Computed values

* K2PtSi2 in P-3m1, (11-20) surface, thickness t = 5.7 Å: DFT-HSE06 (remark: doubtful: the cells may differ in a second way, such as a distortion that only some of them made, so their differences needn't come from the stated change) theoretical min. direct gap 0.766 eV
* CuZnSn in Fmmm: PET-MAD-S 1.6 (machine-learned potential) min. optical phonon freq. at Γ (imag. as negative) 59.67 cm⁻¹
* cobalt disilicide, (111) film, t ≈ 12 Å, outermost Si atoms replaced with V: WC (remark: doubtful) average DOS within approximately ±0.2 eV of the Fermi level 0.438 states/eV per atom
* lanthanum oxyiodide in P4/nmm: PBE+D3(BJ) electron effective mass 0.77 m0
* ordered Hf0.5Zr0.5Si in Pmc21, (010) surface, thickness t = 5.2 Å: DFT-r2SCAN average DOS within approximately ±0.2 eV of the Fermi level 0.920 states/eV per atom
* SnSi2Ge3 in P3m1, neutral antisite germanium on the tin sublattice, relative to the pure elements, supercell of 24 atoms: DFT-PBE (remark: doubtful: it includes the strain energy of another functional's geometry) formation energy E_f -0.5 eV
* antimony selenide in Pnma, sheet, layer count 2: DFT (LDA) electron affinity χ 4.6 eV; vs lab value: Sb2Se3 (Pnma): electron affinity 4.15 eV
* brucite-type H2CdO2, neutral native hydrogen interstitial, 45-atom supercell, +1% in-plane biaxial strain, (0001)-oriented in the ordered crystal's frame, pure-element reservoirs: MACE-MPA-0+D3(BJ) (machine-learned potential) formation energy E_f -0.3 eV
* SnGeSe2 in P21/m, sheet, 2 layers: rev-vdW-DF2 ionization potential 4.9 eV
* SnSi3 in R3m, (11-20) surface, 8.1 Å film, hydrogen-capped: HSE06@PBE theoretical min. direct gap 1.758 eV
* ordered Sn0.2Si0.8C in P3m1, neutral tin vacancy defect, supercell size: 40 atoms: RPBE (remark: doubtful: the moment doesn't fit the electron count, so bands are partly filled on this k-mesh) net magnetic moment of the simulation cell (spin only) 1.125 Bohr magnetons, max. atomic spin moment m_s 0.562 Bohr magnetons
* Mg3ZnO4 in Cmmm, neutral O vacancy (next to 4 Mg and 2 Zn), 32-atom cell, from the pure elements: WC (remark: doubtful: it includes the strain energy of another functional's geometry) formation energy E_f 5.9 eV
* FeB-type titanium monosilicide in Pnma: DFT-PBE cell volume per atom 15 Å3/atom
* TaPO5 in C2/c, substitutional tin impurity at the phosphorus site, substitution level 1/4: DFT-r2SCAN (remark: doubtful) substitution energy 6.1 eV
* HfMoAs4 in Cm, (010) surface, thickness t = 8.4 Å: DFT-PBEsol mean NN distance 2.544 Å, separation of the film's two opposite outermost atomic planes 7.024 Å, smallest interatomic separation 2.439 Å
* ordered BiSbTe1.5S1.5 in Cm: PET-OMAD-S (machine-learned potential) (remark: doubtful: it includes the strain energy of another functional's geometry) E_form -0.2 eV atom⁻¹